Calculated properties

PBEsol predicts that Ni4GeSi3 in R3 (+1.2% shear strain between [11-20] and [0001]) has a ⟨dNN⟩ of 2.359 Å, a minimum first-shell distance around Si of 2.336 Å and a maximum distance from Si to its first-shell neighbors of 2.846 Å.
PBEsol predicts that GaAlAsSb in #160 (+2% (10-10) biaxial strain, out-of-plane dimension fixed) has a ⟨dNN⟩ of 2.543 Å, a minimum first-shell distance around As of 2.509 Å and a maximum distance from As to its first-shell neighbors of 2.558 Å.
PBE predicts that ordered Si0.5Ge0.25Sn0.25 in #160 (-1.5% [11-20] uniaxial strain, lateral dimensions fixed) has a ⟨dNN⟩ of 2.461 Å, a minimum first-shell distance around Ge of 2.407 Å and a maximum distance from Ge to its first-shell neighbors of 2.582 Å.
LDA predicts that Ba2ZrTiO6 in #38 (sheared by +1.12% between the [010] and [100] axes) has a ⟨dNN⟩ of 2.112 Å, a minimum first-shell distance around O of 1.849 Å and a maximum distance from O to its first-shell neighbors of 2.102 Å.
PBE predicts that ZrTaCN in #160 (+4.5% (0001) biaxial strain, out-of-plane dimension fixed) has a ⟨dNN⟩ of 2.307 Å, a minimum first-shell distance around Zr of 2.359 Å and a maximum distance from Zr to its first-shell neighbors of 2.411 Å.
PBE gives a two-dimensional crystal of Bi5SbSe9 a ⟨dNN⟩ of 2.885 Å, a thickness t measured between outermost atomic centres of 7.013 Å, a lattice parameter along the a axis of 7.220 Å and a Se-site bond distance averaged over the first neighbor shell of 2.982 Å.
r²SCAN gives ordered W0.5Mo0.5N in #164 (+3% (11-20) biaxial strain, out-of-plane dimension fixed) a ⟨dNN⟩ of 2.207 Å, a minimum first-shell distance around N of 2.193 Å and a maximum distance from N to its first-shell neighbors of 2.272 Å.
PBE predicts that Ni2InBi in #71 (at the lattice parameters of Ni2InSb) has a ⟨dNN⟩ of 2.717 Å and an average nearest-neighbor distance at the 14-coordinate Bi site of 2.964 Å.
rev-vdW-DF2 gives ordered MoSe0.5Te1.5 in #156 (+1.5% (0001) biaxial strain, out-of-plane dimension fixed) a ⟨dNN⟩ of 2.683 Å, a minimum first-shell distance around Mo of 2.583 Å and a maximum distance from Mo to its first-shell neighbors of 2.741 Å.
LDA predicts that zinc gallate in #227 (at the lattice parameters of ZnAl2O4) has a ⟨dNN⟩ of 1.893 Å and an average nearest-neighbor distance at the 6-coordinate Ga site of 1.928 Å.
PBEsol gives RuCoNiSi6 in #156 (+3% (0001) biaxial strain, out-of-plane dimension fixed) a ⟨dNN⟩ of 2.359 Å, a minimum first-shell distance around Co of 2.285 Å and a maximum distance from Co to its first-shell neighbors of 2.400 Å.
r²SCAN predicts that PtHgIn in #156 (-3.6% (0001) biaxial strain, out-of-plane dimension fixed) has a ⟨dNN⟩ of 2.697 Å, a minimum first-shell distance around Hg of 2.703 Å and a maximum distance from Hg to its first-shell neighbors of 3.211 Å.